Calculated properties

Within PBEsol, trigonal S2Se2TaW (space group No. 156) is found to have a density of states within about 0.4 eV of the Fermi level of 0.346 states/eV per atom.
Within PBE, tetragonal Co3Fe7NiPd3 (space group No. 99) (remark: doubtful: the average over energy may be far from the value at the Fermi level itself, and can even change the other way) is found to have a density of states within about 0.4 eV of the Fermi level of 0.886 states/eV per atom and a spin polarisation near the Fermi level of -64.41 %.